At the rev-vdW-DF2 level, the reaction Ru(C2H5)Cp(CO)2* → Ru(C2H4)Cp(CO)2* + H* on Ru(10-15) shows a C-H distance in the transition state (breaking bond) of 1.67 Å, a magnitude of the transition state's imaginary frequency (rigid slab) of 892 cm-1, a net Bader charge on the adsorbate in the transition state of -1.12 e and a zero-point correction to the forward barrier of -0.13 eV.
At the LAK on r2SCAN geometries level, a Zn atom (with a share of the trapped electrons; neighbours O at 2.10, 2.12, 2.15 and 2.20 Å; nearest metal In at 2.86 Å; 2.15 Å from the defect) at an O vacancy holding one H (charge -1; as H on metal; the missing O was bonded to 1 In, 1 Ga and 1 Zn; nearest metals In at 1.9 Å, Ga at 2.1 Å, Zn at 2.1 Å, Ga at 2.8 Å and Ga at 3.2 Å) in InGaZnO4 in the amorphous state (remark: such values missed their lab check; a learned potential made the glass; it may ionize in a larger cell; metals trap two of the electrons, and in HSE06 such forms are almost never as stable as charge +1) shows a quadrupole coupling C_Q of ⁶⁷Zn of 12.7 MHz and a field-gradient asymmetry η of 0.24.
At the r2SCAN+rVV10 level, the reaction HF(g) → HF(surface, split or whole) on surface obtained by adsorbing 2.7 HF per nm² on bare a-Al2O3 (1.11 nm² cell) (remark: not checked against measurements; a rebuilt layer, which a real surface needn't reach; one patch of a glass that a learned potential made) shows a mean reaction energy (from zero up to this coverage) of -2.38 eV and a mean reaction energy (from 0.9 per nm² up to this coverage) of -2.17 eV.
According to r2SCAN+rVV10, Ru(EtCp)2 adsorbed on hydroxylated bixbyite Y2O3(111), with 3.1 bridging OH per nm² (coverage 0.52 per nm², intact) (remark: not checked against measurements) has an adsorption energy (negative if bound) of -1.19 eV.
According to transition-state theory on HSE06-D3(BJ)//r2SCAN+rVV10, the reaction O-H* + O-AlCl2* → (O)2AlCl* + HCl (later ligand exchange; following O-H* + AlCl3 → O-AlCl2* + HCl; the grafted Al is bonded to one O and one OH of the surface) on α-cristobalite SiO2(101) with 4.9 Q3 silanols (single Si-OH) per nm² (1.63 nm² cell) (remark: r2SCAN+rVV10 missed its lab check on barriers; a lower path may exist; the products lie above the transition state) has a log10 of the rate constant of crossing the barrier in s⁻¹ (100 °C) of -2.8, a log10 of the rate constant of crossing the barrier in s⁻¹ (200 °C) of 0.6, a log10 of the rate constant of crossing the barrier in s⁻¹ (300 °C) of 2.8 and a log10 of the rate constant of crossing the barrier in s⁻¹ (400 °C) of 4.4.
According to HSE06 (partly with r2SCAN force constants) + T-matrix and Boltzmann transport, a B substitutional on O in magnesia (MgO) [Fm-3m, #225] (charge +3, B relaxed off the site, like an interstitial beside a vacancy, no free-carrier scattering, 1e20 defects/cm³) (remark: the same calculation in r2SCAN missed its lab check on dopants that give free carriers; the defect's scattering is probably a little low) has a lattice thermal conductivity at 300 K (with only the defect's force-constant change) of 35.2 W/(m K).
At the rev-vdW-DF2 level, the Rh(C2H4)(CO)2* fragmentation step giving Rh(CO)2* + C2H4* on a RhAl(110) slab with an Al/Rh mixed termination (remark: this method missed its lab check) shows an activation barrier from the adsorbed reactant of 0.65 eV.
According to rev-vdW-DF2 on r2SCAN+rVV10 geometries, one Na atom on free-standing monolayer h-BN with a four-atom hole (one N and its three neighbours) (remark: not checked against measurements; leaving the opening costs more) has a barrier to pass through the sheet from its deepest site of 0.05 eV.
At the r2SCAN+rVV10//rev-vdW-DF2 level, the reaction 2 TaBr5(g) + 13/3 [Al(CH3)2Cl]2(g) → Ta2Al(s) + 13/3 Al(CH3)Cl2(g) + 10/3 AlBr3(g) + 13 CH3(g) (remark: this method missed its lab check, putting depositions too far uphill) shows an electronic reaction energy of 25.05 eV, a reaction free energy with each gas at 1 bar (200 °C) of 13.32 eV, a reaction free energy with each gas at 1 bar (300 °C) of 11.19 eV and a reaction free energy with each gas at 1 bar (400 °C) of 9.10 eV.
According to transition-state theory on rev-vdW-DF2//r2SCAN+rVV10, the reaction Mo(NMe2)4 → Mo(NMe2)3* + NMe2* (Mo(NMe2)4 = tetrakis(dimethylamido)molybdenum) at a full inhibitor layer of bis(dimethylamino)dimethylsilane (bound by SiMe2(NMe2)2 → SiC6H17N2* + ½ H2; 2.0 per nm²) on bare Mo(110) (1.54 nm² cell, gas at 10 Pa) (remark: not checked against measurements; an unconfirmed saddle; its electronic state is in doubt; the inhibitors move aside, over an unknown barrier; with estimated vibrations) has a log10 of the rate constant of the reaction from the adsorbed state in s⁻¹ (250 °C) of -10.9.
According to r2SCAN-D4//ωB97X-D3(BJ), the gas-phase dissociative electron attachment e⁻ + HNsBu2 → CH3CHNHCH(CH3)CH2CH3⁻ + C2H5 (parent molecule: di-sec-butylamine) (remark: not checked against measurements) has a thermochemical threshold energy at 0 K of 3.37 eV.
According to r²SCAN, the coherent (111) twin boundary in Ir3Ta [Pm-3m, #221] (remark: not checked against measurements) has a fault energy of 0.3 mJ/m².
According to RPBE on r2SCAN+rVV10 geometries, (001)-oriented polar orthorhombic Hf0.5Zr0.5O2 (space group Pca2_1) between short-circuited (110)-oriented molybdenum electrodes (8 cation planes thick, ordered alloy, bcc Mo strained to fit the film, abrupt single-domain model, polarization counted from cubic fluorite, with Al in place of all the outermost cations and 1/2 O removed for each outermost cation at its top interface, polarized toward the top interface) (remark: not checked against measurements) has a shift of the top interface's electron barrier from the stoichiometric interface's of -0.39 eV.
At the ωB97M-V//ωB97X-D3(BJ) level, the gas-phase dissociation Mn(allyl)2⁻ → Mn(allyl) + allyl⁻ (remark: not checked against measurements; a ground state's spin is unsure) shows a dissociation energy at 0 K of 2.38 eV.
At the LAK on r2SCAN geometries level, an O atom (bonded to 1 In and 3 Ga at 1.87 to 2.29 Å) in indium gallium oxide (amorphous, 1 In per 2 Ga) (defect-free, quenched sample 1) (remark: such values missed their lab check; a learned potential made the glass) shows a quadrupole coupling C_Q of ¹⁷O of -2.72 MHz.
At the B2GP-PLYP-D3(BJ)//ωB97X-D3(BJ) level, the gas-phase dissociative ionization e⁻ + GaH2(NiPr2) → GaH2 + NiPr2⁺ (rearranged) + 2 e⁻ (remark: not checked against measurements) shows a thermochemical threshold energy at 0 K of 8.54 eV.
At the B2GP-PLYP-D3(BJ)//ωB97X-D3(BJ) level, the gas-phase dissociative ionization e⁻ + CFClBrI → CFClI + Br⁺ + 2 e⁻ (remark: this method's mean absolute error is over its lab check's limit) shows a thermochemical threshold energy at 0 K of 14.10 eV.
According to r²SCAN, tetragonal (P42/nmc) Hf0.5Zr0.5O2 with Ta on 6.25% of the cation sites and N on 3.12% of the anion sites (stress-free, one quasi-random Hf15Zr15Ta2O62N2 cell) (remark: the same calculation in r2SCAN+rVV10 missed its lab check; the tetragonal cell is distorted, and is tetragonal only on average; the cell is held, and may deform if free; functionals disagree widely) has a mean static permittivity (at fixed strain) of 39.0, a lowest principal static permittivity (at fixed strain) of 19.4, a middle principal static permittivity (at fixed strain) of 44.8 and a highest principal static permittivity (at fixed strain) of 52.7.
According to ωB97X-D3(BJ), the transition state of the gas-phase protolysis WOCl4 + (CH3)2NNH2 → WO(CH3N(CH3)NH)Cl3 + HCl (singlet path) has a H-Cl distance (forming bond) of 1.47 Å and a H-Cl Mayer bond order (forming bond) of 0.64.
According to rev-vdW-DF2//r2SCAN+rVV10, the reaction Hf(OtBu)4 → C16H35HfO4* + H* (by C-H scission; Hf(OtBu)4 = tetrakis(tert-butoxo)hafnium) at a full inhibitor layer of butylphosphonic acid (bound by BuPO3H2 → PC4H10O3* + ½ H2; 5.4 per nm²) on bare Cu(111) surface (1.48 nm² cell) (remark: not checked against measurements; a surface atom is drawn up, over an unknown barrier; from a constrained structure, not a true saddle) has a transition-state energy (relative to the separated reactants) of 2.81 eV, an activation barrier (from the adsorbed state) of 3.34 eV and a shift of the transition-state energy by the inhibitor (inhibited less uninhibited surface, each at its best site) of 2.35 eV.
At the r²SCAN level, wurtzite AlN with B on 4.17% of the cation sites ((0001) film at -3% biaxial strain, one quasi-random Al46B2N48 cell, uniform polarization reversal through the layered hexagonal structure) (remark: the same calculation in r2SCAN+rVV10 missed its lab check; real films switch at far lower fields) shows an intrinsic coercive field from the path's steepest slope (forward) of 54.7 MV/cm and an intrinsic coercive field from the path's steepest slope (backward) of 54.7 MV/cm.
At the r²SCAN level, H at an interstitial site in amorphous In-Ga oxide (In:Ga = 3:1 at. ratio) (charge +1, as a hydroxyl whose O is bonded to In at 2.23 Å, In at 2.25 Å, In at 2.36 Å, with the next O 1.84 Å from H) (remark: a learned potential made the glass; this method's wavenumbers just missed their lab check) shows a harmonic O-H stretch wavenumber of 3244 cm-1, a O-H bond length of 0.989 Å and a Bader charge of H of 0.60 e.
According to r2SCAN+rVV10, the P21/c monoclinic phase of Hf0.5Zr0.5O2 with Ca dopants at 6.25% of cation sites and charge-neutralizing O vacancies at 3.12% of sites (clamped to the polar phase's (111) plane at +2% biaxial strain, in its own lowest orientation, one quasi-random Hf15Zr15Ca2O62 cell) has a mean Born effective charge of Ca of 2.59 e, a mean Born effective charge of Hf of 5.14 e, a mean Born effective charge of Zr of 5.20 e and a mean Born effective charge of O of -2.59 e.
At the ωB97M-V without VV10//ωB97X-D3(BJ) level, gaseous NbOBr2 (name: dibromooxoniobium) (remark: not checked against measurements) shows a mean static electronic polarizability of 12.8 Å³.
According to r²SCAN, F at the Σ5 (310)[001] symmetric tilt grain boundary in fcc Rh (most stable interstitial site, one solute atom per 0.91 nm²) (remark: this method missed its lab check) has a segregation energy from a substitutional site in bulk Rh (negative if bound) of -1.51 eV.
At the rev-vdW-DF2 level, the NH adsorbate on an ε-TaN(10-11) slab with N termination (remark: this method missed its lab check) shows a formation energy (against NH3(g) and H2(g)) of -1.63 eV.
At the RPBE-D3//r2SCAN+rVV10 level, Sn(NMe2)4 adsorbed on bare Ge(100), with buckled dimers (p(2×2)) (coverage 0.78 per nm², reacted: split into SnC6H18N3 (on Ge) and C2H6N (on Ge), 1 Sn-N bond opened) (remark: the same calculation in r2SCAN+rVV10 missed its lab check; other products may be lower) shows a reactive adsorption energy from the gas (negative if exothermic) of -3.47 eV.
According to harmonic transition-state theory on optB88-vdW//rev-vdW-DF2, splitting of chemisorbed CH3O into adsorbed HCHO and a hydrogen adatom on Si-terminated CoSi2(111) (remark: the same calculation in rev-vdW-DF2 missed its lab check on barriers) has a log10 of the forward rate constant in s⁻¹ (200 °C) of -0.5, a log10 of the forward rate constant in s⁻¹ (300 °C) of 1.6, a log10 of the forward rate constant in s⁻¹ (400 °C) of 3.1 and a log10 of the backward rate constant in s⁻¹ (300 °C, per site at unit coverages) of 6.8.
According to PBEsol + Landauer transport, interstitial C at the Σ11 (113)[1-10] symmetric tilt grain boundary in L12 Al3Sc (0.9 solute atoms per nm²) (remark: the same calculation in r2SCAN missed its lab check on pure metals' clean boundaries; may not be converged) has a specific resistance added to the clean boundary's of 0.070 fΩ m², a specific resistance of 1.79 fΩ m², a mean electron reflection probability of 50.7 % and a Landauer conductance per area of 0.2834 ×10¹⁵ S/m².
According to r2SCAN + spin-orbit coupling + Boltzmann transport with a constant mean free path, Ru3Sn7 [Im-3m, #229] (r2SCAN structure) (remark: not checked against measurements) has a transverse orbital magnetoresistance Δρ/ρ (averaged over three axes, with field times mean free path at 100 T nm) of 4.2 %, a transverse orbital magnetoresistance Δρ/ρ (averaged over three axes, with field times mean free path at 1000 T nm) of 110 %, a longitudinal orbital magnetoresistance Δρ/ρ (averaged over three axes, with field times mean free path at 100 T nm) of 2.5 % and a longitudinal orbital magnetoresistance Δρ/ρ (averaged over three axes, with field times mean free path at 1000 T nm) of 36 %.
According to LDA, polar orthorhombic Hf0.5Zr0.5O2 (space group 29) with cation-site Ni at 6.25% and compensating O vacancies on 3.12% of the O sublattice (stress-free, one quasi-random Hf15Zr15Ni2O62 cell) (remark: not checked against measurements; the gap is narrow, which makes responses unsure) has a mean optical permittivity of 5.42.
According to r2SCAN+rVV10//rev-vdW-DF2, the reaction CNH* → CN* + H* on Si-terminated ZrSi2(021) (axes c < a < b) (remark: the same calculation in rev-vdW-DF2 missed its lab check) has an activation barrier from the adsorbed reactant of 0.74 eV.